DFT results

* Sr3NiOs2O9 (P-3m1): r²SCAN volume 12.2 Å³/atom
* Sn<sub>2</sub>NiCa (Cmcm, #63): r²SCAN density 6.08 g/cm³, energy above competing phases 11 meV/atom, cohesive energy 3.76 eV/atom, states at Fermi level 0.41 per eV per atom
* Sc6MgIr5 (Immm), (112) surface: r²SCAN work function 3.31 eV
* Zn<sub>9</sub>Mg<sub>2</sub>Pr<sub>3</sub> (Immm, #71): r²SCAN+rVV10 shear modulus 38 GPa, Young's modulus 96 GPa
* InTi<sub>2</sub>N MAX phase: r²SCAN volume 14.3 Å³/atom
* delafossite CuRhO2 (R-3m): Boltzmann equation in the hybrid HSE06 share of the lattice thermal conductivity that is tunnelling between modes at 300 K by the Boltzmann equation in HSE06 0.07 %, ratio of the lattice thermal conductivity in HSE06 at 300 K in the best direction to that in the worst 1.14, lattice thermal conductivity in HSE06 at 300 K in the worst direction 99.69 W/(m K), mean width of the phonons, as a share of their frequency, in HSE06 at 300 K 0.3 %, mean lattice thermal conductivity at 300 K by the Boltzmann equation in HSE06 109.32 W/(m K)
* MoHfSi(112) (Pnma, #62): r²SCAN+rVV10 work function 4.33 eV
* TaNb2B4 (Immm): r²SCAN density 9.35 g/cm³, energy above competing phases 15 meV/atom, cohesive energy 7.34 eV/atom, states at Fermi level 0.27 per eV per atom
* Al<sub>7</sub>BN<sub>8</sub> (Cm, #8): r²SCAN, static, by perturbation theory static d for like polarisations in the best direction 3.30 pm/V, powder's static d 1.39 pm/V
* BaNi2P2 (I4/mmm), (105) surface, no spin: r²SCAN surface energy 0.78 J/m2
* Hf<sub>3</sub>N (P6<sub>3</sub>22, #182), element: Hf: r²SCAN, with a core hole mean Hf 4f7/2 binding energy with a core hole 14.07 eV, range of the Hf 4f7/2 binding energies over the sites 0.00 eV
* strontium peroxide (I4/mmm, #139): r²SCAN, harmonic top of the phonon spectrum by r2SCAN 929 cm⁻¹, lowest phonon among the waves that double the cell (negative if imaginary) by r2SCAN 17 cm⁻¹, ratio of the lowest phonon gap's upper edge to its lower (1 if there is no gap) by r2SCAN 2.3, harmonic heat capacity per volume at 298 K by r2SCAN 2.541 MJ/(m³·K)
* BaSrV4N8 (P-31m): r²SCAN lattice thermal conductivity along a at 300 K by the Boltzmann equation in r2SCAN 7.04 W/(m K), lattice thermal conductivity along b at 300 K by the Boltzmann equation in r2SCAN 7.04 W/(m K), lattice thermal conductivity along c at 300 K by the Boltzmann equation in r2SCAN 2.64 W/(m K), free path beyond which half of the heat is carried at 300 K by the Boltzmann equation in r2SCAN 35.9 nm, mean lattice thermal conductivity with one isotope of each element at 300 K by the Boltzmann equation in r2SCAN 5.59 W/(m K), share of the heat-carrying phonons' scattering that is by four-phonon collisions at 300 K by the Boltzmann equation in r2SCAN 4.8 %
* CoFe<sub>5</sub> (Cmmm, #65): r²SCAN net magnetic moment 2.51 μB/atom
* gamma-silver(I) tungstate: r²SCAN density 7.55 g/cm³, energy above competing phases 16 meV/atom, cohesive energy 4.98 eV/atom; vs experimental value: Ag2WO4 (high-temperature, Pnn2): density = 7.88 g/cm³
* CuSrGe<sub>3</sub> (I4mm, #107): r²SCAN width of the hyperbolic range of photon energy 0.00 eV, chroma C* 5, lightness L* 78, redness a* 5, yellowness b* -2, least plasma energy over polarisations 2.29 eV